DFT results

Formula & Space group & System & Theory & Remark & Result \\
\hline
CO$_{2}$* → CO* + O* on Ni/Si-terminated NiSi(111) & - & - & harmonic transition-state theory on optB88-vdW//rev-vdW-DF2 & the same calculation in rev-vdW-DF2 missed its lab check on barriers & log10(k$_{1}$/s⁻¹), forward step, T = 200 °C 8.1; log10(k$_{1}$/s⁻¹), forward step, T = 300 °C 9.1; log10(k$_{1}$/s⁻¹), forward step, T = 400 °C 9.8; log10 of the reverse rate constant in s⁻¹ at 300 °C, per site at unit coverages 2.7; log10 of the reactive sticking coefficient at 300 °C 0.0 \\
asymmetric Σ3 (55-7)/(-1-13) tilt boundary about [1-10] in face-centred cubic rhodium & - & - & PBEsol & not checked against measurements & work of separation 4.24 J m⁻² \\
4H-silicon carbide & P6$_{3}$mc, #186 & silver on the silicon site (Ag$_{Si}$), at the h site of Si, total magnetic moment 2 μ_B for q = +1 and 3 μ_B for q = 0 & HSE06 & such energies were too low in their lab check & photon energy of vertical emission on electron capture at charge +1, if radiative 2.63 eV; vertical electron photoionization energy of the defect in charge state 0 3.04 eV; vertical emission energy for radiative capture of a hole by the defect in charge state 0 0.10 eV; vertical optical ionization energy, hole to the valence band, initial charge state +1 0.51 eV \\
Ru(cymene)(chd) adsorbed on Ru(0001) precovered with 5.7 NH per nm² & - & 1.59 nm² cell, chd: 1,3-cyclohexadiene, cymene: p-cymene & r²SCAN+rVV10//rev-vdW-DF2 & the same calculation in rev-vdW-DF2 missed its lab check on clean surfaces & E$_{ads}$ (negative if bound) -1.38 eV \\